Computed values

According to vdW-DF2, imidazole adsorbed on bare Cu(111) (coverage 1.14 per nm², intact) has a length of the shortest adsorbate-to-surface N-Cu bond of 2.14 Å.